Calculated properties

| formula | case | method | remark | result |
|---|---|---|---|---|
| a-InGaZnO (In:Ga:Zn = 4:2:3) | In atom (bonded to 5 O; 2.63 Å from the defect) at interstitial H (charge +1; as a hydroxyl; nearest metals In at 2.6 Å, In at 2.6 Å, In at 2.7 Å, Ga at 2.8 Å and In at 3.0 Å) | r2SCAN meta-GGA | such values missed their lab check, which had only other elements; a learned potential made the glass; the sign means little, as η is near 1 | ¹¹⁵In nuclear quadrupole coupling constant (C_Q) 233 MHz; quadrupole asymmetry parameter η 0.94 |
| bare (010) β-Ga2O3 | S atom (in C2H5S; bonded to C, and to 2 Ga of the surface) of reacted EtSH (split into C2H5S (on Ga) and H (on O)), surface coverage 0.73 nm⁻² | r2SCAN on r2SCAN+rVV10 geometries | the surface is metastable, as it has a lower form; other products may be lower | Q_Bader of S (ground state) -0.49 e; Bader charge of S with the core hole (hole charge included) -0.31 e; change in adsorbate Bader electron population from the ground state to the core-hole state (overestimates electron transfer) 0.44 |
| Si(111) surface with each outermost Si atom capped by one H atom | Hf atom (in Cl3Hf; bonded to 3 Cl, and to Si of the surface) of the adsorbed product of the step Si-H* + HfCl4 → Si-HfCl3* + HCl, surface coverage 0.87 nm⁻² | r2SCAN ΔSCF on r2SCAN+rVV10 geometries | not checked against measurements; the product may have lower forms; less sure for a transition metal in a compound | Hf 4f7/2 BE shift, initial-state part (reference: Hf bonded to 4 Cl in gas-phase HfCl4) -0.29 eV |
| ionization of [Ga(H2PO4)(H2O)5]²⁺ in water to H⁺ and the conjugate base [Ga(H2PO4)(OH)(H2O)4]⁺ | ligand, in any protonation state: phosphate | ωB97M-V/SMD//B3LYP-D4 with no outer waters and a literature proton hydration energy | this method missed its lab check; the method's mean absolute error on like measurements is 4.1 log units | dissociation constant (pKa, 25 °C) -2.1; ΔG°_rxn(25 °C) -12.2 kJ/mol |